DFT results

compound & space group & functional & contrast of the mask's dense lines [%] & mask's difference in best focus between two pitches [nm] \\
\hline
Hf$_{3}$ReRh$_{2}$ & P4/mmm & Meep, on r²SCAN & 93.2 & 7.3 \\